When the tetragonal (P42/nmc) phase of Hf0.5Zr0.5O2 doped with Sc on 6.25% of cation sites, with 1.56% of the O sites vacant for charge compensation (in-plane lattice fixed to the polar phase's (111) plane at +1% biaxial strain, most stable orientation of this phase, one Hf15Zr15Sc2O63 special quasirandom structure) is calculated with LDA (remark: the same calculation in r2SCAN+rVV10 missed its lab check; functionals disagree widely), the mean static dielectric constant at fixed strain is 619.6, the out-of-plane static permittivity at fixed strain, fourfold axis about 55° from the film normal is 31.9, the smallest principal component of the clamped static dielectric tensor is 20.3, the intermediate principal component of the static permittivity tensor (clamped) is 38.1 and the greatest principal value of the static relative permittivity tensor at zero strain change is 1800.5.

We ran PBEsol on tetragonal P42/nmc HfO2 with In and Nb substituting 6.25% and 6.25% of the cations, respectively (cell and ions relaxed to zero stress, single Hf28In2Nb2O64 SQS cell) (remark: the same calculation in r2SCAN+rVV10 missed its lab check; the tetragonal cell is distorted, and is tetragonal only on average) and found that its mean static dielectric constant at fixed strain is 39.1, its smallest principal component of the clamped static dielectric tensor is 19.1, its intermediate principal component of the static permittivity tensor (clamped) is 44.1 and its greatest principal value of the static relative permittivity tensor at zero strain change is 54.1.